First-principles data

[HSE06 at r2SCAN's lattice] zinc-blende AlAs (F-43m), Be on Al's site next to Si on Al's site, charge 0, Cs symmetry: mean distance from Be to 4 As neighbours (for the defect's Be, 64-site cell, one k-point) = 2.312 Å, mean distance from Si to 4 As neighbours (for the defect's Si, 64-site cell, one k-point) = 2.401 Å